DFT (LDA) run on D03 Fe3Ga (110) surface, 8.0-Å-thick slab finished: DOS within ~0.2 eV of E_F = 0.983 states/eV per atom, spin polarization near the Fermi level = -38.86 %, maximum spin magnetic moment on a single atom = 2.410 μB